First-principles data

| crystal | space group | theory | remark | mixing energy relative to HgLi3 and AgLi3 in the Fm-3m structure [meV atom⁻¹] |
|---|---|---|---|---|
| cubic AgHg3Li12 | Pm-3m, cubic | PW91 | doubtful | 4.741 |